Task: estimate the ωB97X-D3(BJ) result for gaseous Ta(iPr)Cl4 (name: tetrachloro(isopropyl)tantalum).
Answer: Ta partial atomic charge (Hirshfeld) 0.62 e, q_Hirshfeld(iPr) -0.04 e, Hirshfeld q_min(Cl) -0.17 e and maximum Cl partial atomic charge (Hirshfeld) -0.12 e

Q: What does r2SCAN molecular dynamics give for the recoil ejection of SiF from the surface of Si0.5Ge0.5(100)-(2×1), with one H on each dimer atom, then modified (H replaced by F: 3.3 per nm²) (1.22 nm² cell, 0 K, one simulation of a 7.502 eV kick along the outward normal to the whole SiF unit, which is anchored by 3 Si-Ge bonds and whose Si sits 1.52 Å below the top atom)?
A: The kinetic energy of the SiF centre-of-mass motion normal to the surface after 10.3 fs is 6.42 eV, the kinetic energy of the SiF centre-of-mass motion normal to the surface after 20.8 fs is 4.46 eV, the kinetic energy of the SiF centre-of-mass motion normal to the surface after 32.8 fs is 3.00 eV, the kinetic energy of the SiF centre-of-mass motion normal to the surface after 47.8 fs is 2.33 eV, the kinetic energy of the SiF centre-of-mass motion normal to the surface after 65.8 fs is 1.83 eV and the kinetic energy of the SiF centre-of-mass motion normal to the surface after 85.3 fs is 1.34 eV.

Task: estimate the ωB97M-V//ωB97X-D3(BJ) result for dissociative electron attachment to gas-phase RuH2Cl yielding Cl⁻ and RuH2 (remark: not checked against measurements; a species has a lower, rearranged form).
Answer: thermodynamic threshold (T = 0 K) -0.19 eV

Task: estimate the PBEsol at r2SCAN's lattice result for a magnesium–carbon defect pair (Mg_Si–C_i) in 4H-SiC (4H polytype, charge 0, C1 symmetry, local vibrational mode: the 2nd highest of 2, an asymmetric Si-C-Si stretch, in a phonon gap) (remark: its lab check passed, but had no case like this; the structure may be metastable in r2SCAN).
Answer: wave number within the harmonic approximation 697 1/cm

Task: estimate the r2SCAN+rVV10//rev-vdW-DF2 result for the reaction O2* → 2 O* on Ru(0001) precovered with 1.3 dmbd per nm² (1.59 nm² cell, dmbd: 2,3-dimethylbutadiene) (remark: not checked against measurements; an adsorbed state may be short-lived).
Answer: ΔE of reaction with adsorbates at infinite separation -4.25 eV

Task: estimate the PBE0-D3(BJ)//ωB97X-D3(BJ) result for the dissociative (e,2e) reaction of gas-phase InF3(C2H4) leading to neutral InF2(C2H4) and the F⁺ ion (remark: not checked against measurements).
Answer: thermodynamic threshold (T = 0 K) 21.92 eV

Task: estimate the hybrid DFT (HSE06) result for a gallium-for-tin substitution (Ga_Sn) in cassiterite (SnO2) (charge 0, spin 1/2, about C2v symmetry, nucleus: Sn with 6 O at 2.05 to 2.08 Å, 4.19 Å from the atom with the most spin, mean of 4 alike) (remark: the isotropic part lacks core polarization).
Answer: a_iso(¹¹⁹Sn) 8.48 MHz and axial component b of the tin-119 hyperfine tensor (A∥ = A_iso + 2b) -0.39 MHz

Task: estimate the transition-state theory on HSE06-D3(BJ)//r2SCAN+rVV10 result for the reaction N-H* + Hf(MeCp)2Me(OMe) → N-Hf(MeCp)2(OMe)* + CH4 (Hf(MeCp)2Me(OMe) = methoxo(methyl)bis(methylcyclopentadienyl)hafnium) at a full inhibitor layer of acetic acid (bound by AcOH + NH2* → C2H3O2* + NH3; 4.3 per nm²), less one molecule per cell, on a-Si3N4 slab terminated by NH2 (4.3 nm⁻²) and NH (4.3 nm⁻²) (at a gas pressure of 10 Pa, in a 1.16 nm² simulation cell) (remark: not checked against measurements; a spectator ligand has slipped on or left its metal; its edge-sharing tetrahedra may be unusually reactive; one patch of a glass that a learned potential made; the slab has a lower form; with estimated vibrations).
Answer: Arrhenius activation energy of the surface reaction starting from the adsorbed state at 250 °C 2.14 eV, decadic logarithm of the rate coefficient in s⁻¹ for reaction out of the adsorbed state at 250 °C -10.4, log10 of the rate constant of the reverse reaction in s⁻¹ at 250 °C -7.7 and log10 of the reaction probability at 250 °C -19.6

Task: estimate the harmonic transition-state theory on rev-vdW-DF2 result for the reaction MoH2Cp2* → MoH2(cyclo[CCHCHCHCH])(Cp)* + H* on Mo(110) precovered with 11.4 O per nm² (slab area 1.75 × 10⁻¹⁴ cm² per cell) (remark: this method missed its lab check on clean surfaces' barriers; the layer has a lower arrangement that the search missed; the barrier may be far too high, as the path may not begin at the reactant's lowest pose; the layer rearranges into a higher form than its reference, and a lower one may exist; may be too fast, as any rise to the separated fragments isn't counted).
Answer: log10 of the forward rate coefficient in s⁻¹ at 200 °C 0.7, log10 of the forward rate coefficient in s⁻¹ at 300 °C 3.2, log10 of the forward rate coefficient in s⁻¹ at 400 °C 4.9 and log10 γ (reaction probability per gas-phase collision with the surface, no blocking by the layer, 300 °C) 0.0

Task: estimate the PBE0-D3(BJ)//ωB97X-D3(BJ) result for gaseous COCl2 (name: carbonyl chloride) (remark: not checked against measurements).
Answer: adiabatic electron affinity Eea 1.22 eV and anion VDE 3.58 eV

Q: What does ωB97M-V//ωB97X-D3(BJ) give for the gas-phase reaction of RhH(CO)3 with HCl giving the oxidative-addition product RhH2Cl(CO)3 (remark: this method missed its lab check on activation energies)?
A: The enthalpic barrier at 298 K from infinitely separated reactants along the singlet reaction path is 46.2 kJ/mol.

Task: estimate the harmonic transition-state theory on optB88-vdW//rev-vdW-DF2 result for the reaction SiFI2* → SiI2* + F* on Si-terminated C49-TiSi2(021) (axes a < c < b) (remark: the same calculation in rev-vdW-DF2 missed its lab check on barriers; the surface itself rearranges; only an estimate, as no saddle converged).
Answer: log10 of the forward rate coefficient in s⁻¹ at 200 °C 6.4, log10 of the forward rate coefficient in s⁻¹ at 300 °C 7.5 and log10 of the forward rate coefficient in s⁻¹ at 400 °C 8.3

Q: What does DFT (r2SCAN) give for an O atom (bonded to 1 In and 3 Zn; 2.82 Å from the defect) at an O vacancy holding one H (charge -1; as H on metal; the missing O was bonded to 4 Zn; nearest metals Zn at 1.8 Å, Zn at 1.9 Å, Zn at 2.4 Å, Zn at 2.6 Å and Zn at 3.2 Å) in amorphous In-Zn-O with In:Zn = 1:5 (remark: such values missed their lab check; a learned potential made the glass; it may ionize in a larger cell; metals trap two of the electrons, and in HSE06 such forms are almost never as stable as charge +1)?
A: The ¹⁷O quadrupole coupling C_Q (eQV_zz/h) is -1.68 MHz and the EFG asymmetry parameter η is 0.38.

Task: estimate the optB88-vdW//rev-vdW-DF2 result for the elementary step Si2H6_ad → 2 SiH3_ad on Si-terminated Mo3Si(110) (remark: not checked against measurements; an adsorbate has partly split).
Answer: ΔE of reaction with adsorbates at infinite separation -0.57 eV

Q: What does DFT (PBEsol) give for wz-GaN:Ca,Hf with 12.5% Ca and 12.5% Hf as percentages of all cation sites (zero pressure, one Ga36Ca6Hf6N48 SQS) (remark: not checked against measurements)?
A: The longitudinal acoustic velocity along c (open circuit) is 6.36 km s⁻¹.

Q: What does hybrid DFT (HSE06) give for Sn4Rh6B (P63/mmc) (crystal structure from r2SCAN)?
A: The ballistic-limit conductance per cross-sectional area, current crossing the (0001) plane is 0.298 ×10¹⁵ S/m², the ballistic-limit conductance per cross-sectional area, current crossing the (10-10) plane is 0.173 ×10¹⁵ S/m², the ballistic-limit conductance per cross-sectional area, current crossing the (11-20) plane is 0.173 ×10¹⁵ S/m² and the ballistic-limit conductance per cross-sectional area, current crossing the (10-11) plane is 0.186 ×10¹⁵ S/m².

Task: estimate the RPBE ΔSCF on r2SCAN+rVV10 geometries result for a C atom (bonded to H, N and C) of intact adsorbed pyridine on uncovered (110) face of tungsten (0.88 nm⁻² coverage) (remark: its lab check passed, but had no case like this).
Answer: binding energy of the C 1s photoemission line (zero at the Fermi level, calibrated using one measured line) 285.15 eV

Task: estimate the HSE06 on r2SCAN geometries result for an In atom (bonded to 6 O; 2.71 Å from the defect) at an O vacancy holding two H (charge +2; as one H on metal and a hydroxyl; the missing O was bonded to 2 In and 2 Zn; nearest metals Zn at 1.9 Å, In at 2.0 Å, In at 2.3 Å, Zn at 3.0 Å and Zn at 3.5 Å) in amorphous In-Zn oxide (In:Zn = 1:2) (remark: such values missed their lab check, which had only other elements; a learned potential made the glass).
Answer: indium-115 quadrupolar coupling C_Q 96 MHz

Q: What does DFT (r2SCAN) give for polar orthorhombic (Pca21) Hf0.5Zr0.5O2 with La on 3.12% of the cation sites, Al on 3.12% of the cation sites and compensating vacancies on 1.56% of the O sites (stress-free, one quasi-random Hf15Zr15LaAlO63 cell, single domain, axis 1 the long one and 3 along the polarization as counted from fluorite) (remark: not checked against measurements)?
A: The d33 piezoelectric coefficient is -2.4 pm/V, the d31 piezoelectric coefficient is -2.8 pm/V, the d32 piezoelectric coefficient is -3.0 pm/V, the d15 piezoelectric coefficient is -2.9 pm/V, the d24 piezoelectric coefficient is 6.2 pm/V and the d33,f with in-plane substrate clamping, along c is -4.09 pm/V.

Task: estimate the DFT (r2SCAN) result for a silicon–hydrogen defect pair (Si_Al–H_i) in α-Al2O3 (charge 0, C1 symmetry, local vibrational mode: the 3rd highest of 3, a bend or wag of H across its bond to Si) (remark: the structure may be metastable in r2SCAN).
Answer: wave number within the harmonic approximation 1174 1/cm, ω_harm (defect H → D) 905 1/cm and harmonic LVM frequency ω with ³⁰Si instead of ²⁸Si as the defect Si atom 1174 1/cm

Task: estimate the B3LYP-D4/C-PCM result for the second transition state in the aqueous cleavage of the Si-C bond of Si(OH)3-CH3 (a cluster model of a low-k organosilicate) by water (3 further explicit waters, in pure water, associative path; at this point: Si-C breaks and H transfer).
Answer: Si(central)–C(leaving) bond length 2.107 angstrom and modulus of the imaginary frequency ωi 1314 1/cm

Q: What does rev-vdW-DF2//r2SCAN+rVV10 give for the reaction O-H* + RuO4 → O-RuO3(OH)* at a full inhibitor layer of butanoic acid (bound by nPrCOOH + OH* → C4H7O2* + H2O; 3.4 per nm²) on amorphous SiO2 with 4.1 OH per nm² (1.45 nm² cell) (remark: not checked against measurements; an unconfirmed saddle; one patch of a glass that a learned potential made; the slab has a lower form)?
A: The ΔE‡ relative to the separated reactants is 1.61 eV, the activation barrier relative to the adsorbed state is 2.02 eV and the increase in TS energy caused by the inhibitor, relative to the uninhibited surface, each at its best site is 0.90 eV.

Task: estimate the DFT (r2SCAN) result for GaN (P63mc) with Se on 2.78% of the N sites (1.2×10²¹ cm⁻³) (periodic array of neutral dopants, at the undoped r2SCAN lattice, no spin-orbit coupling) (remark: not checked against measurements).
Answer: free electrons per dopant 1

Q: What does LAK on r2SCAN geometries give for 4H-SiC (P63mc) with P on 2.08% of the C sites (1.0×10²¹ cm⁻³) (periodic array of neutral dopants, site beside 4 Si (hexagonal), at the undoped r2SCAN lattice, site symmetry 3m, no spin-orbit coupling) (remark: the same calculation in HSE06 missed its lab check; another form is close in energy, and other methods may prefer it)?
A: The optical effective mass of the undoped host in the rigid-band approximation at the same electron concentration is 0.443 m₀ and the unscreened plasma frequency ħω_p (rigid-band model of the undoped host, same electron density) is 1.77 eV.

Task: estimate the LAK on r2SCAN geometries result for an O atom (neighbours Ga at 1.87 Å (which has 4 O), Ga at 1.91 Å (4 O), Ga at 1.98 Å (4 O); H at 2.28 Å; 2.28 Å from the defect) at interstitial H (charge 0; as H on metal; nearest metals Ga at 2.1 Å, Ga at 2.5 Å, In at 2.5 Å, Ga at 2.6 Å and Ga at 3.1 Å) in amorphous In-Ga-O with In:Ga = 1:2 (remark: a learned potential made the glass; this form is never the stable one in HSE06).
Answer: site-projected s spin magnetisation (PAW sphere) 0.004 electrons and atomic p spin population (PAW sphere) 0.064 electrons

Q: What does hybrid DFT (HSE06) give for ruthenium at an interstitial site (Ru_i) in Si (charge 0, spin 1, about Td symmetry, nucleus: Si with 4 Si at 2.35 to 2.39 Å and 1 Ru at 2.74 Å, 2.74 Å from the atom with the most spin, mean of 6 alike)?
A: The Voronoi atomic spin population ρ is 0.005 electrons, the PAW-sphere p spin population of the atom is -0.009 electrons and the atomic d spin population ρd (PAW sphere) is 0.007 electrons.

Q: What does DFT (r2SCAN) give for a ruthenium-for-hafnium substitution (Ru_Hf) in monoclinic HfO2 (net charge -2 e) (remark: such values missed their lab check, which had only other elements; the frozen core may make Hf's shifts 10 to 20% too large)?
A: The initial-state Hf 4f BE shift vs. pristine bulk (one atom, 3.0 Å from defect center) is -0.46 eV, the initial-state Hf 4f ΔBE referenced to the defect-free host (1 atom, distance to defect center 3.3 Å, algebraic minimum over 2 nonequivalent sites at that distance) is -0.47 eV, the initial-state Hf 4f core-level binding energy shift relative to the pristine crystal for an atom 3.3 Å from the defect center (higher value of 2 inequivalent site types at that distance) is -0.40 eV, the initial-state Hf 4f BE shift vs. pristine bulk (one atom, 3.4 Å from defect center) is -0.41 eV, the initial-state Hf 4f BE shift vs. pristine bulk (one atom, 3.5 Å from defect center) is -0.50 eV and the initial-state Hf 4f BE shift vs. pristine bulk (one atom, 3.6 Å from defect center) is -0.58 eV.

Task: estimate the DFT (r2SCAN) result for an H atom (of a hydroxyl; nearest O at 1.018 and 1.58 Å; its O has Zn at 2.13 Å (which has 4 O), In at 2.17 Å (5 O), In at 2.39 Å (5 O)) at interstitial H (charge +1; as a hydroxyl; nearest metals In at 2.5 Å, Zn at 2.5 Å, In at 2.7 Å, In at 2.7 Å and Zn at 2.7 Å) in amorphous In-Ga-Zn oxide (In:Ga:Zn = 1:1:2) (remark: such values missed their lab check, which had only other elements; a learned potential made the glass).
Answer: ²H QCC (C_Q) 0.155 MHz and EFG asymmetry parameter η 0.05

Task: estimate the hybrid DFT (HSE06) result for a lanthanum vacancy defect (Vac_La) in rhombohedral AlLaO3 (R-3c) (charge-state-specific ground-state geometry) (remark: rough, as the host's stress is far from linear; not checked against measurements).
Answer: charge-state -3 relaxation volume, Fermi level pinned to the valence band edge 0.1 Å3, relaxation volume of the defect with charge -3, electron chemical potential at the CBM 4.5 Å3, strain derivative of the defect formation energy, dE_f/dε, for biaxial tension in the (001) plane, q = -3, EF at the VBM 52 meV/% and rate of change of formation energy with axial tensile strain, stress applied along [100] only, charge -3, electron chemical potential at the valence band maximum 12 meV/%

Task: estimate the PBE0-D3(BJ)/SMD//B3LYP-D4 with no outer waters result for the aqueous conversion of [Ge(HO2)(OH)3(H2O)] (trigonal bipyramidal, singlet, ligand bound by 1 O, protonated at O) to [Ge(HO2)(OH)3] (tetrahedral, singlet, ligand bound by 1 O, protonated at O) (balanced by liquid water; ligand, in any protonation state: peroxide) (remark: not checked against measurements).
Answer: standard free energy change ΔG° at 25 °C -22.0 kJ/mol

Task: estimate the HISS result for a substitutional nitrogen impurity (N_O) in amorphous InGaZnO4 prepared by melt quenching at 3 K/ps (O site with Ga, Zn and In neighbors at 1.82, 1.91 and 2.07 Å in the pristine host, Fermi level at the CBM, relative to ½N2 and ½O2) (remark: a learned potential made the glass; not checked against measurements, and a related check on crystals missed; a single hole may be bound too weakly; one site in one model).
Answer: charged-state formation energy (q = 0) 4.40 eV

Q: What does HSE06 + Boltzmann transport with a constant mean free path give for Ir2La3 (R-3) (crystal structure from r2SCAN) (remark: not checked against measurements; the structure isn't fully relaxed)?
A: The three-axis average of the transverse orbital MR at a field-mean free path product of 100 T nm is 5.4 %, the three-axis average of the transverse orbital MR at a field-mean free path product of 1000 T nm is 110 %, the three-axis-averaged longitudinal orbital magnetoresistance at Bλ = 100 T·nm is 3.4 % and the three-axis-averaged longitudinal orbital magnetoresistance at Bλ = 1000 T·nm is 62 %.